rhombohedral ZnSnCl6 [R-3, No. 148]
functional: GGA-PBEsol
single-crystal elastic constant C33: 70.77 GPa
single-crystal elastic constant C44: 21.53 GPa
VRH Poisson's ratio: 0.243
aggregate compressional wave velocity VP: 3.848 km/s
transverse sound velocity vt of the polycrystalline aggregate: 2.241 km/s
Debye temperature (elastic): 261.4 K